Task: estimate the G₀W₀@r2SCAN result for orthorhombic CoGe$_{2}$ (No. 64).
Answer: G0W0 electron lifetime at 2 eV 9.7 fs, electron IMFP at 2 eV (G0W0) 5.3 nm, electron IMFP at 5 eV (G0W0) 2.4 nm, inelastic lifetime τ of 2 eV holes in the G0W0 approximation 3.4 fs and inelastic scattering length of holes at 2 eV in the G0W0 approximation 0.6 nm